Calculated properties

## Mn2 Se1 Te1 (P-4m2), on the lattice of Zn2SeTe
LAK results
total magnetic moment per atom: 2.50 μB/atom

## C1 Ge1 Pb1 Si1 (R3m)
SevenNet-l3i5 (machine-learned potential) results
bulk modulus: 77 GPa